Simulation summary

Crystal	Space group	System	Functional	Remark	Binding energy to the dislocation (positive if they attract, charge +1) [eV]
indium(III) phosphide	#216	O substituting for P at the In core of a 30° Shockley partial, Burgers vector 1/6⟨112⟩, line along ⟨110⟩, glide plane (111), core structure: glide set, with its core atoms paired along the line, one defect per 16.7 Å of line	r²SCAN	this method missed its lab check in Si; includes the potential of a charged line, which depends on the cell	0.77